PBEsol+DMFT gives Au substituting for Ni in CoNi2Al4 (R-3m) (1 in 8) a largest paramagnetic-state d-shell local moment at long times of 0.124 μ_B and a largest instantaneous d-electron local moment of 1.336 μ_B.
sX-LDA gives the (11-20) surface of Ga2AlBAs4 (R3m) (9.6 Å film) a calculated E_gap of 1.01 eV.
DFT-HSE06 predicts that Hg2STe(110) surface (I-42d, tetragonal) (4.4 Å thick layer) has an E_vac − E_CBM of 3.71 eV.
PET-OMAD-S (machine-learned potential) gives Ti6VMoC6N2 (Pm, monoclinic) a bulk elastic modulus of 265 GPa.
DFT (LDA) predicts that Cs3K2NaP3H3 (R3, rhombohedral) (remark: doubtful: it includes the strain energy of another functional's geometry) has a formation enthalpy of -0.37 eV per atom.
DFT-PBEsol predicts that the (10-11) surface of V2Mo3 (R-3m) (3.6 Å film) has a workfunction of 3.86 eV.
DFT-HSE06 predicts that ZrTi6Sb6(10-11) surface (P6/mmm, hexagonal) (8.6 Å thick layer) has a mean density of states in a window of roughly ±0.2 eV centred on EF of 0.571 states/eV per atom.
LAK gives V(Ga)^{×} in CrGaB2O6 (R-3, rhombohedral) (40-atom supercell) a total spin magnetic moment of the cell of 9 μ_B and a largest local magnetic moment (spin contribution) of 2.856 μ_B.